| Compound | Symmetry | Case | Method | Remark | Result |
|---|---|---|---|---|---|
| monoclinic Au₃SbS₃ | P2₁/c | Sb-121 Moessbauer spectrometry | r2SCAN+rVV10 | - | chemical isomer shift of antimony with respect to InSb -5.50 mm/s; Mössbauer quadrupole coupling of antimony 7.70 mm/s; Vzz at the Sb nucleus -17.6 ×10²¹ V/m²; ηQ(Sb) 0.09 |
| tetragonal La₅Ni₂Sn intermetallic | I4/mcm | - | r²SCAN | metallic, and in good metals electrons carry most of the heat | B/G ratio 7.64; longitudinal sound velocity 2.85 km s⁻¹; sound velocity vT (shear mode) 0.95 km s⁻¹; mean sound velocity vm 1.08 km s⁻¹; θD 106 K; κph,min 0.28 W/m-K |
| LaYScZn | P4mm | - | r²SCAN | - | volume 26.6 Å^3/atom |
| Ta4Rh5 | I4/mmm | - | r²SCAN | - | Ta 5d projected DOS at the Fermi level (states/eV per Ta atom) 0.96; Rh 4d projected DOS at the Fermi level (states/eV per Rh atom) 0.56 |
| tetragonal MgRu₄Sn₆ intermetallic | I4̄2m | - | r²SCAN | - | small-sphere absorption in water over the 400–700 nm range 8.1 μm²/μm³; small-sphere absorption in water over the 700–1350 nm range 4.5 μm²/μm³ |
| orthorhombic YSb₂ (yttrium antimonide) | Cmce | Sb-121 Moessbauer spectrometry | r2SCAN+rVV10 | - | average isomer shift relative to InSb -0.43 mm/s |
| tetragonal CaCu₆Sb₂ (calcium copper antimonide) | P4/mmm | - | r²SCAN | - | density of states at the Fermi level 0.31 per eV per atom |
| orthorhombic Hg₂AgPO₄ | Pbam | - | r²SCAN | - | stiffness coefficient c11 73.7 GPa; stiffness coefficient c12 47.1 GPa; stiffness coefficient c13 54.3 GPa; stiffness coefficient c22 82.4 GPa; stiffness coefficient c23 68.6 GPa; stiffness coefficient c33 212 GPa |
| monoclinic Cs₂AsF₈ | C2/m | - | HSE | - | calculated band gap Eg 4.39 eV |
| monoclinic Ca₂YMgSe₄ (calcium yttrium magnesium selenide) | P2/m | - | r²SCAN | - | density of states at the Fermi level 0.26 per eV per atom |
| Li3PuTi2S6 | C2/m | - | r²SCAN | - | density of states at the Fermi level 0.21 per eV per atom |
| tetragonal Li₂MgHfS₄ (lithium magnesium hafnium sulfide) | I4̄m2 | - | r2SCAN shifted to the HSE06 gap | - | n(E ⊥ c) at 589 nm 2.72; refractive index nc at 589 nm 2.69 |
| CsAgCu2Cl4 | I222 | - | r2SCAN+rVV10 shifted to the HSE06 gap | - | energy at which direct absorption first reaches 1 per micrometre 4.43 eV; calculated absorption edge offset above Eg 0.89 eV; energy at which direct absorption first reaches 10 per micrometre 4.91 eV; absorption coefficient at 589 nm from direct transitions 0.00 per μm; ideal solar cell efficiency for a 0.5 μm thick absorber with direct absorption only 0.0 % |
| SrNi2Zn3 | Cmcm | - | r²SCAN | - | distance between the nearest nickel and zinc atoms 2.42 Å; distance between the nearest strontium and zinc atoms 3.10 Å |
| rhombohedral Y₂TiAl₃ intermetallic | R3̄m | - | r²SCAN | - | magnetic moment per atom 0.00 μB/atom |
| hexagonal Mg₅Au₃Zn intermetallic | P6₃/mcm | - | r²SCAN | - | absorptive part of the interband relative permittivity at 3 eV 5.1; absorptive part of the interband relative permittivity at 5 eV 3.0 |